{"formula": "the gas-phase dissociative electron attachment e⁻ + SiPh(OMe) → SiPh + OCH3⁻", "xc": "r2SCAN-D4//ωB97X-D3(BJ)", "remark": "not checked against measurements", "Eth (thermochemical, 0 K) [eV]": 3.03}